Calculated properties

GGA-PBEsol predicts that the Σ3 [1-10] (77-2)/(1 1 10) asymmetrical tilt grain boundary in bcc tantalum (remark: not checked against measurements) has a work of separation of 4.63 J/m².
r²SCAN predicts that Sr substituting for C in 3C-carborundum has a Bader charge of the Sr atom (defect charge +4) of 1.45 e, a Bader charge of the Sr atom (defect charge +3) of 1.44 e, a Bader charge of the Sr atom (defect charge +2) of 1.20 e and a Bader charge of the Sr atom (defect charge +1) of 1.14 e.
r²SCAN gives polar orthorhombic ZrO2 (space group 29) with cation-site In at 6.25% and compensating O vacancies on 1.56% of the O sublattice ((001) film, biaxial strain ε = -2%, one quasi-random cation arrangement in a Zr30In2O63 cell) (remark: not checked against measurements) a lattice constant a of 5.180 Å, a lattice constant b of 4.978 Å and a lattice constant c of 5.181 Å.
r²SCAN+SOC + Boltzmann transport with a constant mean free path gives Zr5Sb4 in P63/mcm (r2SCAN structure) (remark: the same calculation in r2SCAN missed its lab check; the mean Hall coefficient's sign depends on the scattering that is assumed; so anisotropic that a polycrystal's value can lie far from the mean) an ordinary weak-field Hall coefficient at 295 K (negative if electron-like) (field along a) of -6.22 ×10⁻¹⁰ m³/C, an ordinary weak-field Hall coefficient at 295 K (negative if electron-like) (field along c) of 15.6 ×10⁻¹⁰ m³/C and an ordinary weak-field Hall coefficient at 295 K (negative if electron-like) (averaged over directions) of 1.05 ×10⁻¹⁰ m³/C.
r²SCAN predicts that an In atom (neighbours O at 2.02, 2.07, 2.11, 2.13 and 2.39 Å; nearest metal Ga at 3.01 Å; 4.32 Å from the defect) at an O vacancy (charge +1; the missing O was bonded to 1 In, 1 Ga and 1 Zn; nearest metals Ga at 1.7 Å, In at 2.2 Å, Zn at 3.0 Å, Zn at 3.4 Å and Zn at 3.8 Å) in amorphous InGaZnO4 of low density (5.24 g/cm³) (remark: not checked against measurements; a learned potential made the glass; this method's Ga and In couplings were 30 to 70% too small in two measured radicals; the isotropic part lacks core polarization; this form is never the stable one in HSE06) has an isotropic ¹¹⁵In hyperfine coupling of 23.1 MHz, a principal ¹¹⁵In hyperfine value (smallest in size) of 21.8 MHz, a principal ¹¹⁵In hyperfine value (middle in size) of 22.2 MHz and a principal ¹¹⁵In hyperfine value (largest in size) of 25.2 MHz.
r²SCAN gives a single layer of SnS-type GeS (εxx = εyy = -1%, non-polar configuration with a and b of the polar phase) (remark: not checked against measurements) an energy relative to the polar form of 961.59 meV per 4-atom cell.
ωB97M-V/SMD//B3LYP-D4 with no outer waters gives the aqueous conversion of [VO2(C4H4O6)(H2O)]⁻ (distorted trigonal bipyramidal, singlet, ligand bound by 1 alcohol O and 1 carboxyl O, protonated at alcohol O and carboxyl O) to [VO(C4H4O6)(OH)2]⁻ (trigonal bipyramidal, singlet, ligand bound by 1 alcohol O and 1 carboxyl O, protonated at alcohol O and carboxyl O) (balanced by liquid water; ligand, in any protonation state: L-tartrate) (remark: not checked against measurements) a standard Gibbs energy change at 25 °C of 6.2 kJ/mol.
ωB97M-V//ωB97X-D3(BJ) gives gaseous WCl3 (name: tungsten trichloride) a W 5d share of the extra electron's orbital in the relaxed anion of 65 %, a Cl 3p share of the extra electron's orbital in the relaxed anion of 24 %, a W 6s share of the extra electron's orbital in the relaxed anion of 6 % and a root-mean-square radius of the extra electron's orbital in the relaxed anion of 1.7 Å.